{"compound": "Y4CoPd", "space_group": "C2/c", "system": "(010) surface, 13.1 Å film", "method": "r²SCAN+rVV10", "surface energy [J/m²]": 1.01}
{"compound": "Ga4Ir2Sc3 (001) surface", "space_group": "C2/m, no. 12", "system": "13.9 Å film", "method": "hybrid DFT (HSE06)", "remark": "doubtful: it includes the strain energy of another functional's geometry", "surface energy [J/m²]": 1.48}
{"compound": "Cs2K2HgSb2", "space_group": "R-3m", "system": "(11-20) surface, 12.2 Å film", "method": "DFT (LDA)", "remark": "doubtful: it includes the strain energy of another functional's geometry", "surface energy [J/m²]": 0.29}
{"compound": "CeCoGe3 (100) surface", "space_group": "I4mm, no. 107", "system": "6.4 Å film", "method": "DFT (PBEsol)", "surface energy [J/m²]": 1.26}
{"compound": "Rb2AuCuTe2", "space_group": "C2/m", "system": "(100) surface, 8.0 Å film", "method": "DFT (r2SCAN)", "surface energy [J/m²]": 0.08}
{"compound": "Co3Cu3Ni (100) surface", "space_group": "I4mm, no. 107", "system": "5.0 Å film", "method": "PET-OMat-S (machine-learned potential)", "surface energy [J/m²]": 1.99}
{"compound": "Ca2ZnGa6", "space_group": "C2/m", "system": "(110) surface, 15.1 Å film", "method": "WC", "remark": "doubtful: it includes the strain energy of another functional's geometry", "surface energy [J/m²]": 0.96}
{"compound": "La3Pt2RhSn3 (10-10) surface", "space_group": "P-62m, no. 189", "system": "13.1 Å film", "method": "DFT (r2SCAN)", "surface energy [J/m²]": 1.15}